Calculated properties

[LDA] Ti6Ir7Al16 (Fm-3m), neutral missing Ir atom (site 1 of 2), periodic cell with 29 atoms: density of states within about 0.4 eV of the Fermi level = 0.486 states/eV per atom
[r2SCAN+SOC] Y5Si3 (P63/mcm), Lu substituting for Y (15-fold site), 1 in 20: density of states within about 0.4 eV of the Fermi level = 0.557 states/eV per atom